Calculations on Sn2SiGeO8 (space group Immm, #71) with rigid-ion Morse (force field) yield a bulk modulus of 253 GPa.